First-principles data

Calculations on a La–vacancy defect pair (La_Hf–V_O) in HfSiO₄ (I4₁/amd) (charge 0, spin 1/2, about Cs symmetry, nucleus: Hf with 8 O at 2.09 to 2.27 Å, 3.62 Å from the atom with the most spin) with r2SCAN on HSE06 geometries (remark: this charge is never the stable one; the isotropic part lacks core polarization) yield an isotropic ¹⁷⁷Hf hyperfine coupling a of 25.4 MHz and an axial ¹⁷⁷Hf hyperfine coupling b (A∥ = a + 2b) of 2.07 MHz.
Calculations on a F–vacancy defect pair (F_Te–V_Cd) in sphalerite-type CdTe (charge -1, Cs symmetry, local vibrational mode: the 2nd highest of 2) with DFT-r2SCAN yield a harmonic wavenumber of 196 cm-1 and a harmonic wavenumber (64-site cell, one k-point) of 200 cm-1.
Calculations on Fe on the Si site (Fe_Si) in 3C-SiC (F4̄3m) (3C polytype, charge +1, spin 1/2, about D2d symmetry, nucleus: Si with 4 C at 1.88 to 1.91 Å, 3.1 Å from the atom with the most spin, mean of 8 alike) with r2SCAN on HSE06 geometries (remark: the ground state is unsure; may be spin-contaminated; the isotropic part lacks core polarization) yield an isotropic ²⁹Si hyperfine coupling a of -6.19 MHz and an axial ²⁹Si hyperfine coupling b (A∥ = a + 2b) of -0.75 MHz.
Calculations on Si atom adsorption on the (0001) surface of Ru (P6₃/mmc) (A step (close-packed, square microfacet) on (011̄9), unreconstructed, terraces averaging 10.5 Å between alternating A and B steps, 1 Si/8.1 Å of step at the step, Si–Ru coordination 2 (foot) + 2 (edge) + 1 (terrace)) with r2SCAN+rVV10 on rescaled PBEsol geometries (remark: not checked against measurements) yield an energy relative to its best terrace site of -1.17 eV.
Calculations on a Ti atom (bonded to 4 N at 2.00 to 2.09 Å, 1 F at 2.27 Å and 1 O at 2.29 Å; bonded to the added F; in the electrode's outer plane) at F on N's site (in the electrode's outer plane) in a stack of monoclinic HfO2(010) between TiN(001) electrodes with PBEsol ΔSCF on r2SCAN geometries (remark: atoms' shifts narrowly missed their lab check; one small model of the interface; the stack has a lower, rebuilt form) yield a core-level Ti 2p binding-energy shift (relative to the same atom without the defect) of -0.15 eV, an initial-state part of the Ti 2p shift (relative to the same atom without the defect) of -0.11 eV and a final-state (screening) part of the Ti 2p shift (relative to the same atom without the defect) of -0.04 eV.
Calculations on the reaction SiCl3OC(CH3)(CHC(CH3)(O))* → acac* + SiCl3* on Ni/Si-terminated NiSi(010) (axes b < a < c) (acac: acetylacetonate) with optB88-vdW//rev-vdW-DF2 (remark: not checked against measurements; a lower, chelated state may have been missed) yield a reaction energy (each species adsorbed separately) of -0.99 eV.
Calculations on the reaction 1/2 [CoCl2]2(g) + Si2Cl6(g) → Co(s) + 2 SiCl4(g) with optB88-vdW//rev-vdW-DF2 (remark: this method missed its lab check, putting depositions too far uphill) yield an electronic reaction energy of -2.14 eV, a reaction free energy with each gas at 1 bar (200 °C) of -2.20 eV, a reaction free energy with each gas at 1 bar (300 °C) of -2.20 eV and a reaction free energy with each gas at 1 bar (400 °C) of -2.21 eV.
With RPBE//rev-vdW-DF2, we obtain for MoO₂I₂* on I-precovered Mo(110), 5.3 I nm⁻² (periodic surface cell of 1.12 square nanometres) (remark: the same calculation in rev-vdW-DF2 missed its lab check on clean surfaces; the layer rearranges into a higher form than its reference, and a lower one may exist; it may split as it lands) a change in adsorption energy from the clean surface (positive if weaker) of 3.65 eV.
Calculations on the reaction I(g) → I(surface) on bare Al(100) following iodine adsorption, 12.6 × 10¹⁴ cm⁻² I added (in-plane supercell area: 1.27 nm2) with rev-vdW-DF2//r2SCAN+rVV10 (remark: r2SCAN+rVV10 missed its lab check; a lower structure may exist; a rebuilt layer, which a real surface needn't reach) yield a mean reaction energy (from zero up to this coverage) of -2.31 eV.
With optB88-vdW on rev-vdW-DF2 geometries, we obtain for an ordered monolayer of the amine C18H39N (R-NH2 → RNH2*, R = octadecyl) on bare Cu(110) surface (remark: not checked against measurements; a thicker slab binds a little more weakly; a small difference, which magnifies errors) a reaction energy per added molecule (on going from 3.72 to 4.46 per nm², negative if favourable) of -3.1 eV and a reaction energy per added molecule (on going from 4.46 to 5.58 per nm², negative if favourable) of -2.4 eV.
With DFT-r2SCAN, we obtain for P_Nb in a-Ni₆₀Nb₄₀ (site average) (remark: not checked against measurements; a learned potential made the glass; only 2 sites gave a value) a substitution energy (against bulk P and bulk Nb) of -0.59 eV.
Calculations on Si-P bond breaking in the cluster SiH₂(OH)-PH₂, modelling phosphorus-doped silicon, by NH₂O⁻ in aqueous solution (3 additional explicit H₂O, etchant at 1 mol L⁻¹, associative reaction path) with LC-ωPBE-D3(BJ)/SMD//B3LYP-D4 (remark: this method missed its lab check) yield a Gibbs energy of the reactant complex relative to the separated reactants (25 °C) of -16.1 kJ/mol, a Gibbs energy of the first transition state relative to the separated reactants (Si-O forms, 25 °C) of 17.3 kJ/mol, a Gibbs energy of the first intermediate relative to the separated reactants (adduct, 25 °C) of -10.7 kJ/mol, a Gibbs energy of the second transition state relative to the separated reactants (Si-P breaks, 25 °C) of 11.0 kJ/mol, a Gibbs energy of the second intermediate relative to the separated reactants (with the bond broken and a new group on the center, 25 °C) of -8.7 kJ/mol and a Gibbs energy of the third transition state relative to the separated reactants (H transfer, 25 °C) of -8.8 kJ/mol.
Calculations on the etch step (*O)3SiF + HCl(g) → (*O)2SiClF + *OH (HCl breaking the Si-O back bond) on α-cristobalite SiO₂(101) with a surface NH₂ density of 4.9 nm⁻² (lateral cell size: 1.63 nm²) with HSE06-D3(BJ)//r2SCAN+rVV10 (remark: r2SCAN+rVV10 missed its lab check on barriers; a proton is already shared or passed in the adsorbed state; the surface is metastable, as it has a lower form) yield an activation barrier (from the adsorbed state) of 1.81 eV.
Calculations on a La interstitial (Laᵢ) in cubic Y₂O₃ (Ia3̄) (in the most stable geometry along its diffusion pathway) with DFT-r2SCAN (remark: not checked against measurements) yield a lowest principal value of the elastic dipole (positive if it expands the crystal) (charge +3, Fermi level at the valence band top) of 16.3 eV, a middle principal value of the elastic dipole (positive if it expands the crystal) (charge +3, Fermi level at the valence band top) of 16.9 eV and a highest principal value of the elastic dipole (positive if it expands the crystal) (charge +3, Fermi level at the valence band top) of 16.9 eV.
With r2SCAN on r2SCAN+rVV10 geometries, we obtain for the reaction Si-N + HCl → Si-Cl + H-N of one molecule with one Si-N bond in amorphous Si₅₂N₅₆H₁₆ (a model of Si-rich SiN:H at 13 at.% H concentration) (at one 1.76 Å bond picked for a low product, with the attacked Si bonded to 1 H, 2 N and 1 Si, and the leaving N to 3 Si at angles of 119° and 125° to the bond) (remark: barely checked against measurements; the glass is a bond-switching model; probably about 0.2 eV too low, to judge by coupled cluster on molecules; the highest of 2 saddles; leaves out any barrier to the bond's final parting; a higher saddle may lie on the way) a transition-state energy (relative to the free gas and the empty glass) of 0.88 eV and an activation barrier (from the molecule's lowest state beside the bond) of 0.95 eV.
Calculations on Al(C2H5)2(dmap) adsorbed on Al-terminated Ni2Al3(10-11) (dmap: 1-dimethylamino-2-propoxide) with detailed balance with unit sticking on optB88-vdW//rev-vdW-DF2 (remark: the same calculation in rev-vdW-DF2 missed its lab check on binding energies) yield a log10 of the desorption rate constant in s⁻¹ (200 °C) of -2.9, a log10 of the desorption rate constant in s⁻¹ (300 °C) of 0.8 and a log10 of the desorption rate constant in s⁻¹ (400 °C) of 3.4.